{"compound": "beta-SrSi₂", "system": "barium incorporated on the strontium sublattice, 1-in-10 replacement", "method": "HSE06", "density of states within about 0.4 eV of the Fermi level [states/eV per atom]": 0.252}
{"compound": "InGaNSb", "space_group": "Pmn21", "system": "(100) surface, 7.6 Å film", "method": "HSE06", "calculated band gap [eV]": 1.42}